At the DFT (r2SCAN) level, a Fᵢ center in SiO₂ [C2/m] shows an effective volume of one added fluorine atom of -53.7 Å3 and a net spin moment change of the simulation cell after inserting one fluorine atom of 1 Bohr magnetons.